{"formula": "BiKSr", "case": "(10-10) slab, about 10 Å thick", "xc": "DFT (r2SCAN)", "calculated band gap [eV]": 0.00}